First-principles data

wurtzite-phase Ga₀.₆₇Sc₀.₃₃N (0001) layer between two grounded B-terminated TiB₂ (0001) contacts, 8 cation planes thick, ordered alloy with zigzag chains of the rarer cation, AlB2-type TiB2 strained to fit the film, single domain, planes counted from the interface that the polarization points away from by r2SCAN+rVV10 (remark: not checked against measurements; the electrode is strained by up to 5.3%; an electrode reconstructed; an interface reacted) -> avg. cation Bader charge, cation plane no. 7 1.70 e, avg. cation Bader charge, cation plane no. 8 1.61 e
a shorted capacitor of polar (Pca21) HfO2 (001) between W(110) electrodes, 8 cation planes thick, bcc W strained to fit the film, abrupt single-domain model, polarization counted from cubic fluorite, with 1/2 O added and 1/2 H added for each outermost cation at its top interface, polarized toward the top interface, planes counted from the interface that the polarization points away from by r2SCAN+rVV10 (remark: not checked against measurements) -> avg. cation Bader charge, cation plane no. 7 2.65 e, avg. cation Bader charge, cation plane no. 8 2.49 e
a shorted capacitor of wurtzite AlN (0001) between Ti-ended TiN(111) electrodes, 8 cation planes thick, rock-salt TiN strained to fit the film, abrupt single-domain model, with 1/3 N added for each outermost cation at its top interface, polarized away from the top interface, planes counted from the interface that the polarization points away from by r2SCAN+rVV10 (remark: not checked against measurements) -> avg. cation Bader charge, cation plane no. 7 2.39 e, avg. cation Bader charge, cation plane no. 8 1.47 e
ferroelectric Pca2_1 Hf₀.₅Zr₀.₅O₂(001) film sandwiched between Mo(110) electrodes under short-circuit conditions, film of 8 cation layers, cation-ordered alloy, lattice-matched bcc Mo, sharp interfaces and a single domain, cubic fluorite as the P = 0 reference, upward polarization, one extra O atom between bottom-counted cation planes 3 and 4, areal density (1/79) Å⁻², no net charge in the cell, plane numbering starting at the interface P points away from by r2SCAN+rVV10 (remark: not checked against measurements) -> avg. cation Bader charge, cation plane no. 7 2.66 e, avg. cation Bader charge, cation plane no. 8 2.27 e
short-circuited Pt(001)/BaTiO₃(001)/Pt(001) capacitor with a tetragonal P4mm film, 17 cation planes, terminated in BaO, fcc platinum electrodes lattice-matched to the film, ideally abrupt single domain, all top-interface outermost cations Ca-substituted, polarization directed away from the top interface, numbering from the interface P points away from by r2SCAN+rVV10 (remark: not checked against measurements) -> avg. cation Bader charge, cation plane no. 7 1.56 e, avg. cation Bader charge, cation plane no. 8 2.28 e, avg. cation Bader charge, cation plane no. 9 1.56 e, avg. cation Bader charge, cation plane no. 10 2.28 e, avg. cation Bader charge, cation plane no. 11 1.56 e, avg. cation Bader charge, cation plane no. 12 2.28 e
a shorted capacitor of polar (Pca21) Hf0.5Zr0.5O2 (001) between O-ended IrO2(100) electrodes, 8 cation planes thick, ordered alloy, rutile IrO2 strained to fit the film, abrupt single-domain model, polarization counted from cubic fluorite, with 1 O removed for each outermost cation at its top interface, polarized away from the top interface, planes counted from the interface that the polarization points away from by r2SCAN+rVV10 (remark: not checked against measurements; an electrode reconstructed) -> avg. cation Bader charge, cation plane no. 7 2.66 e, avg. cation Bader charge, cation plane no. 8 2.62 e